{"compound": "O interstitial (O_i) near the interface, m-HfO₂(001) on a-SiO₂", "system": "0.3 Å into the monoclinic HfO2 from interface 2, bonded to 2 O at charge +2, bonded to 2 Hf + 1 Si at charge -2", "method": "hybrid DFT (HSE06)", "remark": "one site in one model; a metastable level; this method missed its lab check; includes rebonding", "optical charge-transition level (-1 → 0) above EV of m-HfO₂ [eV]": 0.31, "E_rel (q: -1 → 0, after the vertical transition) [eV]": 2.50, "configuration coordinate displacement ΔQ for the 0/-1 transition [amu^½ Å]": 5.1}